Computed values

When the F_O defect in amorphous InGaZnO4 (mean over sites) is calculated with HSE06 (relaxed in HSE06) (remark: a learned potential made the glass; not checked against measurements), the energy of the oxygen vacancy filling reaction with half a molecule of F2 (defect charge 0 unfilled and +1 filled, Fermi level at the conduction band minimum, negative if favoured) is -4.39 eV and the energy of the oxygen vacancy filling reaction with half a molecule of F2 (defect charge +2 unfilled and +1 filled, Fermi level at the conduction band minimum, negative if favoured) is -4.53 eV.